Computed values

MgHf4N5 (#87), uniaxial strain ε = -0.75% along [001]
functional: MS0
electronic DOS in a window of about ±0.2 eV centered on the Fermi energy: 0.197 states/eV per atom